crystal, symmetry, theory, result
C20H18S2, Cmc21, HSE06 hybrid DFT, calculated minimum direct band gap 4.20 eV; calculated band gap including spin-orbit coupling 4.18 eV
tetragonal BaSc₂Bi₂O, P4/mmm, r²SCAN+rVV10, second-order elastic constant C11 129 GPa; second-order elastic constant C12 48.6 GPa; second-order elastic constant C13 33.0 GPa; second-order elastic constant C33 71.1 GPa; second-order elastic constant C44 30.5 GPa; second-order elastic constant C66 59.6 GPa
hexagonal TmZn₃P₃, P6₃/mmc, r²SCAN shifted to the HSE06 gap, n(E ⊥ c) at 589 nm 3.89; refractive index along the c axis at 589 nm 3.92
monoclinic CaIrInGa, C2/m, r2SCAN meta-GGA, ε2^inter(0.5 eV) 55; ε2^inter(0.75 eV) 32; ε2^inter(1 eV) 27; ε2^inter(1.25 eV) 22; ε2^inter(1.5 eV) 16; ε2^inter(2 eV) 14
rhombohedral ZnAlAsSe, R3m, HSE06 hybrid DFT, calculated minimum direct band gap 2.42 eV; calculated band gap including spin-orbit coupling 2.31 eV; calculated SOC-corrected minimum direct gap 2.31 eV
rhombohedral Ba₃Pd₈Ag, R3m, r2SCAN meta-GGA, ε2^inter(0.5 eV) 48; ε2^inter(0.75 eV) 23; ε2^inter(1 eV) 21; ε2^inter(1.25 eV) 19; ε2^inter(1.5 eV) 17; ε2^inter(2 eV) 17
hexagonal HfTiInC, P6₃mc, r2SCAN meta-GGA, unscreened Drude plasma energy 3.80 eV; smallest principal value of unscreened ħω_p 1.81 eV; lowest plasmon energy 14.86 eV; absorptance averaged over the solar spectrum in the opaque limit 48 %; visible light transmittance of a 10 nm film 24 %; spectral extent of optical hyperbolicity 0.00 eV
tetragonal Sr₂AgGa₄Sn₃, P4̄m2, r2SCAN meta-GGA, "absorption cross section per particle volume (C_abs/V) for a small sphere immersed in water, 400 to 700 nm 13 μm²/μm³; absorption cross section per particle volume (C_abs/V) for a small sphere immersed in water, 700 to 1350 nm 4.3 μm²/μm³"